Simulation summary

[Hf(H2PO2)(OH)3(H2O)2] in water, distorted octahedral, singlet, ligand bound by 1 O; ligand, in any protonation state: hypophosphite by B3LYP-D4/C-PCM with no outer waters => highest harmonic wavenumber 3845 cm-1
dication [Cu(C6H5N3)(H2O)5]²⁺ in water, octahedral, doublet, ligand bound by 1 ring N, protonated at ring N; ligand, in any protonation state: benzotriazole by B3LYP-D4/C-PCM with no outer waters (remark: a structure keeps a stray imaginary mode) => highest harmonic wavenumber 3845 cm-1
[Cu(C2H4N4)(OH)(H2O)3]⁺(aq), square pyramidal, doublet, ligand bound by 1 ring N, protonated at ring N; ligand, in any protonation state: 3-amino-1,2,4-triazole by B3LYP-D4/C-PCM with no outer waters => highest harmonic wavenumber 3840 cm-1
[Sn(C2H4NO2)(OH)3(H2O)] in water, distorted octahedral, singlet, ligand bound by 1 amine N and 1 carboxyl O; ligand, in any protonation state: glycinate by B3LYP-D4/C-PCM with no outer waters => highest harmonic wavenumber 3803 cm-1
[Cd(HPO4)(H2O)5] in water, distorted octahedral, singlet, ligand bound by 1 phosphoryl O, protonated at phosphoryl O; ligand, in any protonation state: phosphate by B3LYP-D4/C-PCM with no outer waters => highest harmonic wavenumber 3824 cm-1
aqueous-phase [MoO3(C2H4NO2)]−, distorted trigonal bipyramidal, singlet, ligand bound by 1 O on N and 1 carbonyl O, protonated at amide N; ligand, in any protonation state: acetohydroxamate by B3LYP-D4/C-PCM with no outer waters => highest harmonic wavenumber 3573 cm-1
[Cd(HO2)2(H2O)4] in water, octahedral, singlet, ligand bound by 2 O, protonated at O ×2; ligand, in any protonation state: peroxide by B3LYP-D4/C-PCM with no outer waters => highest harmonic wavenumber 3831 cm-1
[ScF2(H2O)4]⁺(aq), octahedral, spin multiplicity 1 by B3LYP-D4/C-PCM with no outer waters => highest harmonic wavenumber 3848 cm-1